## Sc5S6 [C2/m], In substituting for Sc (site 3 of 3), 1 in 15
DFT (PBEsol) results
substitution energy E_sub: 4.41 eV

## Sr2Pd4P3 [I-4m2, tetragonal], Cl_P (4-fold site), 1 of 15 replaced
HSE06 hybrid DFT results
substitution energy E_sub: 0.06 eV

## SrCuBi [P63/mmc], Pd substituting for Cu, 1 in 8
vdW-DF results
remark: doubtful: it includes the strain energy of another functional's geometry
substitution energy E_sub: -0.68 eV

## Y4PdAg2Ga [R-3m, rhombohedral], Cd_Ga, 1 of 4 replaced
DFT (PBEsol) results
substitution energy E_sub: 0.58 eV

## Ba2WO3F4 [Cc, monoclinic], Se_O (site 3 of 3), 1 of 12 replaced
HSE06 hybrid DFT results
substitution energy E_sub: 4.75 eV

## Pt6Ga8Ge [R-3, rhombohedral], Ni_Pt, 1 of 12 replaced
MACE-MPA-0 (machine-learned potential) results
substitution energy E_sub: 0.58 eV

## B2 TiRu [Pm-3m], Er substituting for Ru, 1 in 16
DFT (PBEsol) results
remark: doubtful: the run may have ended in a false, metastable or unconverged electronic or spin state
substitution energy E_sub: 3.91 eV

## Ti3PtSi4 [Pm], W substituting for Ti (site 3 of 3), 1 in 12
SevenNet-l3i5 (machine-learned potential) results
substitution energy E_sub: 1.13 eV

## MgLa4Zn [P4/mmm, tetragonal], Al_Mg, 1 of 4 replaced
DFT (PBEsol) results
substitution energy E_sub: -0.49 eV

## Mg3BN3 [P4/mmm, tetragonal], C_B, 1 of 8 replaced
OFR2 results
remark: doubtful: it includes the strain energy of another functional's geometry
substitution energy E_sub: 3.15 eV

## Hf2TiC3 [P-3m1, trigonal], B_C (site 3 of 4), 1 of 24 replaced
PET-MAD-S 1.6 (machine-learned potential) results
substitution energy E_sub: 1.56 eV

## GaAl5N3P3 [P3m1, trigonal], Te_P (next to 4 Al), 1 of 12 replaced
HSE06 hybrid DFT results
remark: doubtful
substitution energy E_sub: 2.13 eV